Calculated properties

r²SCAN predicts that As on O's site in tetragonal PbTiO3 (P4mm) (on the 1b site with 1 Ti neighbours at a mean 1.76 Å) (remark: the spin is unsure) has a unpaired electrons (charge +7) of 0.0.
HSE06 ΔSCF on r2SCAN geometries predicts that a Zn atom (neighbours O at 1.91, 1.96, 1.98 and 2.14 Å; nearest metal Ga at 3.17 Å; 2.46 Å from the defect) at interstitial H (charge +1; as a hydroxyl; nearest metals Ga at 2.4 Å, Zn at 2.5 Å, Zn at 2.6 Å, Ga at 2.8 Å and Ga at 3.1 Å) in gallium zinc oxide (amorphous, 2 Ga per 1 Zn) (remark: not checked against measurements; a learned potential made the glass; without the cell's charged background, about 0.2 eV higher per unit of positive charge) has a core-level Zn 2p binding-energy shift (relative to its element's mean in the defect-free film) of 0.64 eV.
r2SCAN+rVV10 predicts that a VN(001)/P4mm-KNbO3(001)/VN(001) capacitor under short-circuit boundary conditions (17 cation planes thick, ending in KO, rock-salt VN strained to fit the film, started as one domain, polarity named as it started, at the interface that the polarization points toward) (remark: not checked against measurements; the film split into two opposed domains, so its polarization and field are only means) has a distance from the film's outermost cations to the electrode's first plane of 2.66 Å, a buckling of the electrode's first plane of 0.82 Å, a Bader charge of the nearer half of the electrode of 2.81 e/nm², a mean Bader charge of the film's outermost O of -1.08 e and a greatest height of the film's O beyond its outermost cations of 0.50 Å.
LAK on r2SCAN geometries gives an In atom (neighbours O at 2.06, 2.12, 2.20 and 2.21 Å; H at 1.79 Å; nearest metal Zn at 3.25 Å; 1.79 Å from the defect) at an O vacancy holding one H (charge +1; as H on metal; the missing O was bonded to 4 In; nearest metals In at 2.1 Å, In at 2.2 Å, In at 2.4 Å, In at 2.8 Å and Zn at 3.7 Å) in indium zinc oxide (amorphous, 2 In per 1 Zn) (remark: such values missed their lab check, which had only other elements; a learned potential made the glass; the structure isn't a minimum in HSE06) a quadrupole coupling C_Q of ¹¹⁵In of -232 MHz and a field-gradient asymmetry η of 0.13.
RPBE//rev-vdW-DF2 predicts that Br transfer from adsorbed SiHBr3 to the Si/Ti-terminated C54-TiSi2(131) surface (unit cell with a < b < c) to give SiHBr2* and Br* (remark: it probably has a faster way to split; further bonds break past the saddle) has an activation barrier from the adsorbed reactant of 0.08 eV and an energy of the transition state relative to the gas-phase reactant of -0.09 eV.
r²SCAN predicts that the 11 non-hydroxyl O atoms (those within 4 Å of the defect) at interstitial H (charge +1; as a hydroxyl; nearest metals In at 2.6 Å, In at 2.6 Å, In at 2.6 Å, Zn at 2.7 Å and Zn at 3.0 Å) in a-InGaZnO4 (cooling rate 3 K/ps) (remark: not checked against measurements; a learned potential made the glass; without the cell's charged background, about 0.2 eV higher per unit of positive charge) has a mean initial-state O 1s binding-energy shift (relative to the same atoms without the defect) of 0.07 eV.
PBEsol on r2SCAN geometries gives Nb migration by the vacancy mechanism in CuAl2 (I4/mcm) (on Al's site, paired with a vacancy of Al) (remark: the same calculation in r2SCAN missed its lab check) an activation energy of diffusion at a fixed vacancy concentration of 0.69 eV.
HSE06 predicts that Al on Hf's site next to W on Hf's site in HfZrO4 (Pc) (polar orthorhombic phase, Hf and Zr in alternate (001) planes, charge -2, spin 3/2, about C1 symmetry, nucleus: Hf with 7 O at 2.03 to 2.27 Å, 3.41 Å from the atom with the most spin) (remark: hardly checked against measurements for such a metal; the isotropic part lacks core polarization) has a principal ¹⁷⁷Hf hyperfine value (smallest in size) of 4.80 MHz, a principal ¹⁷⁷Hf hyperfine value (middle in size) of 5.11 MHz and a principal ¹⁷⁷Hf hyperfine value (largest in size) of 5.60 MHz.
HISS gives substitutional scandium in diamond (carbon) (net spin 1 μB at charge 0 and 0 μB at charge -1) (remark: such values missed their lab check) an emission width at 0 K (electron capture at charge 0) of 0.16 eV and an emission width at 0 K (hole capture at charge -1) of 0.21 eV.
r2SCAN+rVV10 predicts that a short-circuited SrRuO3/PbTiO3/SrRuO3 (001) capacitor with a tetragonal P4mm film and SrO-terminated electrodes (17 cation planes thick, ending in TiO2, cubic perovskite SrRuO3 strained to fit the film, abrupt single-domain model, with Nb in place of all the outermost cations at its top interface, polarized away from the top interface, reached by spontaneous reversal from the opposite polarity, planes counted from the interface that the polarization points away from) (remark: not checked against measurements) has a mean cation Bader charge in cation plane 13 of 2.29 e, a mean cation Bader charge in cation plane 14 of 1.43 e, a mean cation Bader charge in cation plane 15 of 2.28 e, a mean cation Bader charge in cation plane 16 of 1.42 e and a mean cation Bader charge in cation plane 17 of 2.26 e.
rev-vdW-DF2 predicts that Mo(N(CH3)2)4 adsorbed on Mo(321) precovered with 5.4 Al per nm² (1.67 nm² cell) (remark: this method missed its lab check on clean surfaces) has an adsorption energy (negative if bound) of -2.76 eV.
r²SCAN predicts that an O atom (bonded to 3 In and 1 Ga; 3.86 Å from the defect) at an O vacancy (charge 0; the missing O was bonded to 1 In and 2 Zn; nearest metals Zn at 1.7 Å, Zn at 1.8 Å, In at 1.8 Å, In at 3.2 Å and Ga at 3.5 Å) in a-InGaZnO (In:Ga:Zn = 3:1:2) (remark: not checked against measurements; a learned potential made the glass; with the core hole its sign may differ) has an initial-state O 1s binding-energy shift (relative to its element's mean in the defect-free film) of 0.03 eV and an initial-state O 1s binding-energy shift (relative to the same atom without the defect) of 0.07 eV.
r²SCAN predicts that missing O atom near the interface of a HfSiO4 film on Si(001) (7.4 Å into the amorphous HfSiO4 from interface 2, the lower (001) face of Si against HfSiO4, at a site bonded to 1 Hf + 1 Si) (remark: one site in one model; shallow levels aren't counted; a lower structure may be missing) has a stable charge with the Fermi level at the VBM of Si of 2 e and a stable charge with the Fermi level at the CBM of Si of 0.00 e.
r²SCAN gives C on O's site next to a vacancy of O in β-Ga2O3 (C2/m) (on the O site with 3 Ga neighbours at a mean 1.91 Å and the O site with 4 Ga neighbours at a mean 2.01 Å, net spin 1 μB at charge +1 and 0 μB at charge 0, in a metastable form at charge +1) (remark: one charge is never the lowest (negative U); such energies were too low in their lab check) a vertical emission energy if radiative (electron capture at charge +1) of 0.20 eV and a vertical photoionization energy (electron release from charge 0) of 2.46 eV.
harmonic transition-state theory on optB88-vdW//rev-vdW-DF2 predicts that the reaction CH4* → CH3* + H* on Al/Ir-terminated IrAl(110) precovered with 7.8 CH3 per nm² (1.02 nm² cell) (remark: the same calculation in rev-vdW-DF2 missed its lab check on clean surfaces' barriers; the barrier may be too high, as the path starts above the reactants' lowest state) has a log10 of the forward rate constant in s⁻¹ (200 °C) of -11.9, a log10 of the forward rate constant in s⁻¹ (300 °C) of -8.2, a log10 of the forward rate constant in s⁻¹ (400 °C) of -5.6, a log10 of the backward rate constant in s⁻¹ (300 °C, per site at unit coverages) of 8.2 and a log10 of the reaction probability per collision from the gas (300 °C, if the layer doesn't block it) of -19.4.
r2SCAN ΔSCF on r2SCAN+rVV10 geometries gives an O atom (in C4H10AlO; bonded to C and Al; accepting an H bond from O) of the adsorbed product of the step O-H* + AlMe2(OiPr) → O-AlMe(OiPr)* + CH4 on hydroxylated alpha-phase Al2O3 (0001) with 15.3 × 10¹⁴ bridging OH groups per cm² (coverage 0.73 per nm²) (remark: its lab check passed, but had no case like this; the product may have lower forms) a core-level O 1s binding-energy shift (relative to the substrate's own line) of 0.39 eV, an initial-state part of the O 1s shift (relative to the substrate's own line) of 0.06 eV and a final-state (screening) part of the O 1s shift (relative to the substrate's own line) of 0.33 eV.
ωB97M-V/SMD//B3LYP-D4 gives Si(OH)3–OC(O)CH3 in aqueous solution (before any attack on the bond shown by the dash) a Si-O Wiberg bond order (bond to the leaving group) of 0.62, an intrinsic atomic orbital charge on the central Si of 1.97 e, an intrinsic atomic orbital charge on the leaving O of -0.71 e, a HOMO energy of -10.875 eV and a LUMO energy (may be a diffuse state) of 0.649 eV.
rev-vdW-DF2 gives the reaction Rh(EtCp)(cod)* + O* → Rh(cyclo[CCH2CH2CHCHCH2CH2CH])(EtCp)* + OH* on Rh(100) (cod: 1,5-cyclooctadiene) a C-H distance in the transition state (breaking bond) of 1.38 Å, a H-O distance in the transition state (forming bond) of 1.27 Å, a magnitude of the transition state's imaginary frequency (rigid slab) of 1370 cm-1, a net Bader charge on the adsorbate in the transition state of -0.38 e and a zero-point correction to the forward barrier of -0.11 eV.
r²SCAN predicts that an In atom (bonded to 7 O; 3.65 Å from the defect) at an O vacancy with one H 2.1 Å away (charge -1; as H on metal; the missing O was bonded to 3 In; the metals nearest to the vacant site are In at 1.6 Å, In at 1.8 Å, In at 2.1 Å, In at 3.6 Å and In at 3.8 Å) in amorphous In2O3 (remark: not checked against measurements; a learned potential made the glass; it may ionize in a larger cell; metals trap two of the electrons, and in HSE06 such forms are almost never as stable as charge +1; without the cell's charged background, about 0.2 eV higher per unit of positive charge; with the core hole its sign may differ) has an initial-state In 1s binding-energy shift (relative to its element's mean in the defect-free film) of 0.03 eV and an initial-state In 1s binding-energy shift (relative to the same atom without the defect) of 0.02 eV.
r2SCAN-D4/SMD//B3LYP-D4 predicts that H3PO4-mediated hydrolytic scission of the Si–O bond in aqueous Si(OH)3-OAl(OH)2(H2O) (a molecular model of aluminum silicate) (3 further explicit waters, etchant at 1 mol/L, an alternative to the lowest path found, associative path) (remark: this method missed its lab check; the metal has fewer neighbors than in many solids, so may react far more easily than its film; the metal may hold too few waters; forms with a further bridge, which can be much lower, were left out) has a Gibbs energy barrier at 25 °C (largest rise from the reactants or any minimum reached first) of 89.0 kJ/mol.
RPBE on r2SCAN geometries gives Zn migration by the vacancy mechanism in Ni2Al3 (P-3m1) (on Al's site, paired with a vacancy of Al) (remark: not checked against measurements) a solute-vacancy binding energy (positive if they attract) of 0.01 eV.
ωB97M-V//r2SCAN+rVV10 predicts that the ligand transfer F* + SiCl2(CH3)2 → Cl* + SiFCl(CH3)2, which hands Cl to a top Pb atom (originally bonded to 7 F) on PbF2 (β polymorph), (111) surface (1.35 nm² cell) (remark: not checked against measurements) has an adsorption energy before reaction (negative if bound) of -0.69 eV.
r2SCAN with a full core hole predicts that a hydroxyl's O at interstitial H (charge +1) in amorphous Ga-Zn oxide (Ga:Zn = 1:1) (remark: such values missed their lab check; a learned potential made the glass; some sites include a lasting rearrangement of the glass) has a shift of the centroid of the O K-edge absorption (relative to the same atom without the defect, mean over 32 sites) of 0.88 eV, a shift of the centroid of the O K-edge absorption (relative to the same atom without the defect, lowest of 32 sites) of 0.51 eV, a shift of the centroid of the O K-edge absorption (relative to the same atom without the defect, highest of 32 sites) of 1.43 eV, a scatter (1σ) of the shift of the centroid of the O K-edge absorption (over 32 sites) of 0.22 eV, a shift of the centroid of the O K-edge absorption (relative to the same atom without the defect, mean over the 6 sites where it's bonded to 2 Ga) of 1.03 eV and a shift of the centroid of the O K-edge absorption (relative to the same atom without the defect, mean over the 12 sites where it's bonded to 1 Ga and 1 Zn) of 0.85 eV.
r²SCAN gives an O atom (neighbours Ga at 1.86 Å (which has 4 O), Ga at 1.92 Å (3 O), In at 2.11 Å (6 O); 3.03 Å from the defect) at an O vacancy with one H 2.7 Å away (charge -1; as H on metal; the missing O was bonded to 1 In, 1 Ga and 1 Zn; the metals nearest to the vacant site are Ga at 1.6 Å, Zn at 1.7 Å, In at 2.3 Å, Zn at 3.2 Å and Zn at 3.7 Å) in a-InGaZnO (In:Ga:Zn = 5:1:6) (remark: not checked against measurements; a learned potential made the glass; it may ionize in a larger cell; metals trap two of the electrons, and in HSE06 such forms are almost never as stable as charge +1; without the cell's charged background, about 0.2 eV higher per unit of positive charge; with the core hole its sign may differ) an initial-state O 1s binding-energy shift (relative to its element's mean in the defect-free film) of 0.12 eV and an initial-state O 1s binding-energy shift (relative to the same atom without the defect) of -0.68 eV.
HSE06 ΔSCF on r2SCAN+rVV10 geometries predicts that a surface C atom (bonded to 3 Si, and to Ga of the adsorbate; level with the adsorbate-free surface's top heavy atom) beside reacted GaMe3 (split into C2H6Ga (on C) and CH3 (on Si)) on bare 4H-SiC(11-20) (coverage 0.93 per nm²) (remark: its lab check passed, but had no case like this; other products may be lower) has a core-level C 1s binding energy (from the vacuum level of the adsorbate-free surface, calibrated to one measured line) of 288.22 eV and a core-level C 1s binding-energy shift (relative to the substrate's own line) of 0.33 eV.
HSE06 gives an O atom (bonded to 2 Si at 1.60 to 1.62 Å with an angle of 163°; 2.7 Å from the defect's centre; 3.8 Å into the amorphous SiO2 from the interface) at a Si dangling bond (backed by three O) with added CH3 (charge 0; 2.8 Å into the amorphous SiO2 from the interface) in a stack of SiO2 on (001)-oriented Si (remark: one small model of the interface) an intrinsic-atomic-orbital (IAO) charge of O (ground state) of -0.92 e.
HSE06 on r2SCAN geometries gives an O atom (bonded to 3 Ga; 2.36 Å from the defect) at an O vacancy with two H 2.2 and 4.7 Å away (charge +2; as one H on metal and a hydroxyl; the missing O was bonded to 2 In, 1 Ga and 1 Zn; the metals nearest to the vacant site are Zn at 2.0 Å, Ga at 2.1 Å, In at 2.5 Å, In at 2.9 Å and Ga at 3.2 Å) in a-InGaZnO (In:Ga:Zn = 1:2:1) (remark: such values missed their lab check; a learned potential made the glass) a quadrupole coupling C_Q of ¹⁷O of 5.71 MHz.
rev-vdW-DF2 on r2SCAN+rVV10 geometries predicts that one Ar atom in SiOₓ (amorphous, x = 1.5, cell formula Si44O66) (at one cell's lowest site, centred 3.36 Å from the nearest atom of the undisturbed glass, closest contact Ar to O 3.38 Å) (remark: not checked against measurements; the glass is a bond-switching model) has a solution energy (from the free gas, negative if bound) of -0.28 eV.
rev-vdW-DF2 on r2SCAN+rVV10 geometries predicts that the reaction Si-CH3 + CH3OH → Si-OCH3 + CH4 of one molecule with one Si-CH3 bond in amorphous organosilicate dielectric (SiCOH) averaging 0.33 methyl groups per silicon atom (simulated as Si30C10O55H30) (mean over 3 typical bonds) (remark: barely checked against measurements; the glass is a bond-switching model; probably about 0.2 eV too low, to judge by coupled cluster on molecules) has a transition-state energy (relative to the free gas and the empty glass) of 1.59 eV and an activation barrier (from the molecule's lowest state beside the bond) of 1.88 eV.
ωB97M-V/SMD//B3LYP-D4 gives intermediate IM2 in the attack of H3PO4 on AlCl2(H2O)-PH2 (a molecular model of AlP) leading to Al–P cleavage in water (3 further explicit waters, etchant at 1 mol/L, a path on which the metal first binds the new group; at this point: with the bond whole and a new group other than water on the metal) a Al-P Wiberg bond order (bond to the leaving group) of 0.50, an intrinsic atomic orbital charge on the central Al of 1.07 e and an intrinsic atomic orbital charge on the leaving P of 0.24 e.
PBEsol on HSE06 geometries gives the zirconium–calcium complex (Zr_Hf–Ca_Hf) in monoclinic hafnium oxide (charge -1, spin 1/2, about C1 symmetry, nucleus: Hf with 7 O at 2.04 to 2.24 Å, 3.2 Å from the atom with the most spin) (remark: this charge is never the stable one) a net spin on the atom (in its Voronoi cell) of -0.002 electrons.
ωB97M-V//ωB97X-D3(BJ) predicts that Ta(CH3)3Cl2 + N2H4 → Ta(NH2NH)(CH3)3Cl + HCl (gas-phase protonolysis) has a Eckart tunneling factor at the highest transition state (100 °C) of 1, a Eckart tunneling factor at the highest transition state (200 °C) of 1, a Eckart tunneling factor at the highest transition state (300 °C) of 1 and a Eckart tunneling factor at the highest transition state (400 °C) of 1.